Simulation summary

hexagonal Bi2Ge2Te5 (P-3m1) by r²SCAN+rVV10 -> reflectance at 450 nm 75 %, reflectance at 550 nm 69 %, reflectance at 633 nm 66 %, reflectance at 650 nm 65 %
PbTlCa4N2 (Amm2) by r2SCAN -> ε1 at 633 nm 4.6, optical dielectric constant (imaginary part, 633 nm) 10
NiMn3Cm4O12 (P-1) by r²SCAN+U -> total magnetization 15 μB per formula unit, saturation magnetic polarisation Js 0.75 T
RhCo4S8 (C2/m) by r2SCAN -> average QTAIM atomic volume of Co 9.0 Å^3, average QTAIM atomic volume of Rh 13.9 Å^3, average QTAIM atomic volume of S 18.8 Å^3
BiIrSr2N (P4/mmm) by r²SCAN+rVV10 -> number of 2p electrons per nitrogen atom in filled states 4.2, occupied N 2p band center relative to the Fermi level -4.85 eV
Sr2HoIrO6 (C2/m) by HSE06 (remark: 4f levels left out) -> calculated energy band gap 0.77 eV
Lu2Au2Sn (P42/mnm) by r2SCAN -> bandgap calculated with spin–orbit coupling (SOC) 0.00 eV
Ag6S2F (C2/m) by r2SCAN -> ε1 at 633 nm 8.6, optical dielectric constant (imaginary part, 633 nm) 6.9